When cubic ZrO2 (Fm-3m) is calculated with GGA-PBEsol, the average electron effective mass is 0.76 m0.

We ran GGA-PBE on Hf$_{2}$ZrTiO$_{8}$ (Pmm2, orthorhombic) (under uniaxial strain of +3% in the [100] direction) and found that its longest center-to-vertex distance in the Hf coordination polyhedron is 2.169 angstrom and its ⟨ε$_{⊥}$⟩ is -0.892 %.